| formula | method | remark | result |
|---|---|---|---|
| V8N(110)/PdSe2(001) interface | r²SCAN+rVV10 | this method failed a lab check: work of separation | interface separation energy 3.91 J/m^2 |
| Pm-3m Ni3Si(100) on Fm-3m MgO(100), fit 2 | r²SCAN+rVV10 | this method failed a lab check: work of separation | interface separation energy 1.12 J/m^2 |
| TiN(100)/VN(100) interface, coincidence cell 2 | r²SCAN+rVV10 | - | interface separation energy 1.27 J/m^2; shortest interfacial contact distance 1.97 Å; contact potential difference (CPD) -0.881 eV |
| TiN(100)/hexagonal NbN(10-10) interface | r²SCAN+rVV10 | - | interface separation energy 3.51 J/m^2; shortest interfacial contact distance 2.04 Å; contact potential difference (CPD) -2.82 eV |
| R-3m TlSbTe2(0001) on Pnma Cd2GeAs4(100) | r²SCAN+rVV10 | - | interface separation energy 0.543 J/m^2; shortest interfacial contact distance 2.90 Å; interface dipole (ID) -1.19 eV |
| MgPd(110)/NiSi(111) interface | r²SCAN+rVV10 | - | interface separation energy 2.56 J/m^2; shortest interfacial contact distance 2.32 Å; contact potential difference (CPD) -0.633 eV |
| InSb(111)A/MgB9N(0001) interface | r²SCAN+rVV10 | - | interface separation energy 1.23 J/m^2; shortest interfacial contact distance 2.26 Å; interface dipole (ID) -0.471 eV |
| Te(10-10)/cubic CdSe(110) interface, coincidence cell 2 | r²SCAN+rVV10 | - | interface separation energy 0.224 J/m^2; shortest interfacial contact distance 3.20 Å; interface dipole (ID) -0.217 eV |